DFT results

* trigonal GaAlPSb (#156), under +3.38% shear between [0001] and [11-20]: PET-MAD-S 1.6 (machine-learned potential) (remark: without LO-TO splitting) top optical phonon 414 cm⁻¹
* cubic MnNiSn (#216): GGA-PBEsol (remark: without LO-TO splitting) top optical phonon 245 cm⁻¹
* tetragonal CrFeNi6 (#123): MEAM (force field) (remark: without LO-TO splitting) top optical phonon 291 cm⁻¹
* tetragonal Mn5Fe2Ni3 (#123): PET-OMat-S (machine-learned potential) (remark: without LO-TO splitting) top optical phonon 265 cm⁻¹